Calculated properties

Si dangling bond back-bonded to three O atoms near the interface of SiO2 on the polar (0001) and (000-1) faces of 4H-SiC, 4.6 Å into the amorphous SiO2 from interface 1, the Si face, (0001), of 4H-SiC against SiO2, total charge 0, reaction: Si-H + H2O → Si-OH + H2 / hybrid DFT (HSE06) (remark: one path at one site in one model; not checked against measurements) / energy of the initial state with respect to a lone neutral passivated site and a free H2O molecule: -0.08 eV / E_TS − [E(neutral passivated site) + E(H2O, gas)]: 1.78 eV / E_FS relative to isolated neutral passivated site + H2O(g): -0.77 eV
threefold-coordinated Si with a dangling bond and three Si neighbours near the interface of SiO2 with Si0.75Ge0.25(001) pseudomorphically strained to Si, 0.8 Å into the Si0.75Ge0.25 from interface 2, total charge 0, reaction: Si-H + H2O → Si-OH + H2 / r²SCAN+rVV10 (remark: one path at one site in one model; not checked against measurements) / energy of the initial state with respect to a lone neutral passivated site and a free H2O molecule: 0.03 eV / E_TS − [E(neutral passivated site) + E(H2O, gas)]: 1.25 eV / E_FS relative to isolated neutral passivated site + H2O(g): -0.16 eV
SiO2/Si(001) interface (model 2), Si dangling bond (backed by three Si, a centre of the Pb family) near the interface, 1.2 Å into the Si from interface 2, total charge 0, reaction: Si-H + H2O → Si-OH + H2 / RPBE (remark: one path at one site in one model; not checked against measurements) / energy of the initial state with respect to a lone neutral passivated site and a free H2O molecule: 1.06 eV / E_FS relative to isolated neutral passivated site + H2O(g): 0.76 eV
Si dangling orbital (•Si≡Ge2O) in the near-interface region of HfO2/SiO2 on (001)-oriented Si0.75Ge0.25 strained to the Si lattice, 0.4 Å into the Si0.75Ge0.25 from interface 4, the lower (001) face of Si0.75Ge0.25 against SiO2, total charge 0, reaction: among the atoms of Si-Cl + H2O, a step that breaks Si-Cl and forms Si-O, Hf-Cl and Cl-H / hybrid DFT (HSE06) (remark: one path at one site in one model; the reactants have a lower arrangement; not checked against measurements) / energy of the initial state with respect to a lone neutral passivated site and a free H2O molecule: 0.44 eV